{"formula": "short-circuited CoSi2/o-Hf0.5Zr0.5O2/CoSi2 heterostructure (polar Pca2_1 phase, Si-terminated electrodes, all layers (001)-oriented)", "case": "8 cation planes thick, ordered alloy, fluorite-type CoSi2 strained to fit the film, abrupt single-domain model, polarization counted from cubic fluorite, with 1/2 O removed for each outermost cation at its top interface, polarized away from the top interface", "xc": "LDA on r²SCAN+rVV10 geometries", "remark": "not checked against measurements; the electrode is strained by up to 5.1%", "electron barrier shift ΔΦ_e at the upper interface (nonstoichiometric minus stoichiometric) [eV]": 0.22}
{"formula": "ferroelectric o-phase (Pca21) HfO2 (001) layer between two grounded Mo (110) contacts", "case": "8 cation planes thick, bcc Mo strained to fit the film, abrupt single-domain model, polarization counted from cubic fluorite, with 1/2 N added for each outermost cation at its top interface, polarized toward the top interface", "xc": "RPBE on r²SCAN+rVV10 geometries", "remark": "not checked against measurements", "electron barrier shift ΔΦ_e at the upper interface (nonstoichiometric minus stoichiometric) [eV]": -0.50}
{"formula": "W(110)/w-Al0.67Sc0.33N(0001)/W(110) capacitor in short circuit", "case": "8 cation planes thick, ordered alloy with zigzag chains of the rarer cation, bcc W strained to fit the film, abrupt single-domain model, with 1/3 N added for each outermost cation at its top interface, polarized toward the top interface", "xc": "r²SCAN+rVV10", "remark": "not checked against measurements", "electron barrier shift ΔΦ_e at the upper interface (nonstoichiometric minus stoichiometric) [eV]": 0.11}
{"formula": "wurtzite-type Al0.67Sc0.33N(0001) capacitor with Ti-terminated TiN(111) electrodes at zero bias", "case": "8 cation planes thick, ordered alloy with zigzag chains of the rarer cation, rock-salt TiN strained to fit the film, abrupt single-domain model, with 1/3 H added for each outermost cation at its top interface, polarized away from the top interface", "xc": "r²SCAN+rVV10", "remark": "not checked against measurements; the electrode is strained by up to 5.6%", "electron barrier shift ΔΦ_e at the upper interface (nonstoichiometric minus stoichiometric) [eV]": 0.02}
{"formula": "ferroelectric o-phase (Pca21) HfO2 (111) layer between two grounded Ru (0001) contacts", "case": "6 cation planes thick, hcp Ru strained to fit the film, abrupt single-domain model, polarization counted from cubic fluorite, with 1/2 N added for each outermost cation at its top interface, polarized toward the top interface", "xc": "LDA on r²SCAN+rVV10 geometries", "remark": "not checked against measurements", "electron barrier shift ΔΦ_e at the upper interface (nonstoichiometric minus stoichiometric) [eV]": 0.18}
{"formula": "Pt(111)/w-AlN(0001)/Pt(111) capacitor in short circuit", "case": "8 cation planes thick, fcc Pt strained to fit the film, abrupt single-domain model, with 1/3 N removed and 1/3 O added for each outermost cation at its top interface, polarized toward the top interface", "xc": "RPBE on r²SCAN+rVV10 geometries", "remark": "not checked against measurements; an electrode reconstructed; an electrode reconstructed in the reference capacitor", "electron barrier shift ΔΦ_e at the upper interface (nonstoichiometric minus stoichiometric) [eV]": -0.72}
{"formula": "short-circuited Rh/o-Hf0.5Zr0.5O2/Rh heterostructure (polar Pca2_1 phase, all layers (111)-oriented)", "case": "6 cation planes thick, ordered alloy, fcc Rh strained to fit the film, abrupt single-domain model, polarization counted from cubic fluorite, with 1/2 O added and 1/2 H added for each outermost cation at its top interface, polarized toward the top interface", "xc": "PBEsol on r²SCAN+rVV10 geometries", "remark": "not checked against measurements", "electron barrier shift ΔΦ_e at the upper interface (nonstoichiometric minus stoichiometric) [eV]": 0.36}
{"formula": "a shorted capacitor of polar (Pca21) Hf0.5Zr0.5O2 (111) between Ru(0001) electrodes", "case": "6 cation planes thick, ordered alloy, hcp Ru strained to fit the film, single domain, polarization counted from cubic fluorite, with Ga in place of all the outermost cations and 1/2 O removed for each outermost cation at its top interface, polarized away from the top interface", "xc": "RPBE on r²SCAN+rVV10 geometries", "remark": "not checked against measurements", "electron barrier shift ΔΦ_e at the upper interface (nonstoichiometric minus stoichiometric) [eV]": 0.37}
{"formula": "short-circuited metal-ferroelectric-metal capacitor with (001)-oriented Pca21 Hf0.5Zr0.5O2 and RuAl(110) electrodes", "case": "8 cation planes thick, ordered alloy, CsCl-type RuAl strained to fit the film, abrupt single-domain model, polarization counted from cubic fluorite, with 1/2 O added for each outermost cation at its top interface, polarized away from the top interface", "xc": "r²SCAN+rVV10", "remark": "not checked against measurements", "electron barrier shift ΔΦ_e at the upper interface (nonstoichiometric minus stoichiometric) [eV]": 0.02}